Rh3Zn2Sb in #164 by mBEEF -> density of electronic states g(E) within roughly 0.2 eV on either side of the Fermi level 0.525 states/eV per atom
TiVFeCo in #216, +1.6% biaxial strain in the (001) plane by TPSS -> net spin moment 0.46 Bohr magnetons per atom
NbPt2Co in #123 by r2SCAN meta-GGA -> frequency of the lowest Γ-point optical mode (negative values denote imaginary frequencies) 75.61 1/cm
Ta5WMo4 in P4/mmm by GAM -> density of electronic states g(E) within roughly 0.2 eV on either side of the Fermi level 0.838 states/eV per atom
UAsTe in #129 by AM05+SOC -> computed E_gap 0.00 eV [lab value: UAsTe (UGeTe type, I4/mmm): band gap 0 eV (metallic, no gap)]
NbCu3Al in #63 by r2SCAN meta-GGA -> density of electronic states g(E) within roughly 0.2 eV on either side of the Fermi level 0.441 states/eV per atom
As2S2Se in #71 by PET-OMat-S (machine-learned potential) -> frequency of the lowest Γ-point optical mode (negative values denote imaginary frequencies) -148.1 1/cm
NiVO4 in #12 by GGA-PBEsol (remark: doubtful) -> VRH shear modulus G 60.63 GPa, Young's modulus (Voigt–Reuss–Hill average) 162.4 GPa, VRH Poisson's ratio 0.339, longitudinal wave velocity of the polycrystalline aggregate 7.448 km s⁻¹, speed of sound (shear waves, polycrystal) 3.674 km s⁻¹, Debye temperature derived from elastic moduli 557.3 K
UPt2Ge2 in P4/nmm by PET-OMat-S (machine-learned potential) -> average volume per atom 18.8 Å³/atom
MnNi3Al2 in #164 by GGA-PBEsol -> ΔH_f -0.48 eV atom⁻¹
Li2MgZnF6 in #123 by rev-vdW-DF2 (remark: doubtful) -> orientationally averaged effective hole mass (harmonic average) 1.145 mₑ
Mn3Au5 in #65, at 6 GPa by r2SCAN+rVV10 -> density of electronic states g(E) within roughly 0.2 eV on either side of the Fermi level 0.433 states/eV per atom, spin polarisation of the electronic states near the Fermi level -39.66 %, maximum spin magnetic moment on a single atom 4.301 Bohr magnetons